Calculated properties

[r2SCAN] YNbCo in I4/mmm: V/N = 20 Å3/atom
[r²SCAN+rVV10] CuAsF₅ in P2₁: E_form = -2.1 eV atom⁻¹
[r²SCAN+rVV10] ZnAl₂GeSe₆ in P-4: magnetic moment = 0.0 μB per atom
[r²SCAN+U] Li7TaMo4Tc3O24 in R3: V/N = 10 Å3/atom
[r2SCAN] ScTi₄Co₃Pd₁₂ in R3m: mass density = 9.73 g/cm³, energy relative to the most stable decomposition products = 49 meV/atom, cohesion energy = 4.88 eV atom⁻¹, total DOS at the Fermi energy = 0.30 per eV per atom
[r2SCAN] MgGeN₂ in R-3m: E_form = -0.5 eV atom⁻¹
[r2SCAN] CoZn2Si in P1: V/N = 12 Å3/atom
[r²SCAN+U] CuO in P2₁/c: maximal altermagnetic spin-splitting energy = 0.15 eV, average altermagnetic (AM) splitting of opposite-spin bands = 0.026 eV, stabilization energy of the best altermagnetic state over the best non-altermagnetic state = 5.2 meV per magnetic atom